Simulation summary

Crystal, Space group, Theory, Magnetic moment per atom [Bohr magnetons per atom]
Eu3(BH4)3(BO3), No. 36, r2SCAN, 1.0
V2Si4O11, No. 2, r²SCAN+U, 0.0
GeVO(PO4), No. 2, r²SCAN+U, 0.0
Nb3Co3C, No. 227, r2SCAN, 0.6
Mn2(CO3)3, No. 2, r²SCAN+U, 0.0
Fe2TeS3, No. 6, r2SCAN, 0.0
CrMn4Co10Si5, No. 166, r2SCAN, 1.2
BaPuCl4, No. 15, r²SCAN+rVV10, 1.0
Fr3CaMn2F9, P-3m1, r²SCAN+U, 0.0
MgPt2O6, No. 162, r2SCAN, 0.2
Li2TcF7, No. 15, r2SCAN, 0.0
CuMnGaS3, No. 8, r2SCAN, 0.0
TiCuAu4, No. 47, r2SCAN, 0.0
CrNi6Al, No. 123, r2SCAN, 0.2
Zr4NbIn3, I4/mcm, r2SCAN, 0.0
Fe2Pd6Ga, No. 69, r2SCAN, 0.9